DFT results

At the scalar-relativistic LDA level, the isolated neutral Na–Kr diatomic system (lowest electronic state found, relative to the separated-atom limit) (remark: not checked against measurements) shows an interaction energy (0.5 Å apart) of 825.3 eV, an interaction energy (0.6 Å apart) of 484.6 eV, an interaction energy (0.7 Å apart) of 285.8 eV, an interaction energy (0.8 Å apart) of 173.4 eV, an interaction energy (0.9 Å apart) of 110.7 eV and an interaction energy (1 Å apart) of 74.34 eV.